- CdAg₂GeS₄ (110) surface (Pna2₁), terminated by CdGeS₂ over AgCdS: r²SCAN E_SS − E_V (filled surface states) 0.31 eV, azimuthally averaged tensile surface stress 0.3 N/m
- C₁₁H₁₁NO₅Zn (1̄11) surface (P1̄), terminated by 3 H over OH₃: r²SCAN+rVV10 E_SS − E_V (filled surface states) 0.27 eV, azimuthally averaged tensile surface stress 0.3 N/m
- calcium gallate (CaGa₂O₄) (Pna2₁), (100) face, terminated by O (out of 3 O) over 2 O (out of 3 O) and CaO: r²SCAN E_SS − E_V (filled surface states) 0.64 eV, azimuthally averaged tensile surface stress 0.5 N/m
- ScYGeO₅ (110) surface (C2/c), terminated by O over YGeO: r²SCAN E_SS − E_V (filled surface states) 0.12 eV, azimuthally averaged tensile surface stress 1.2 N/m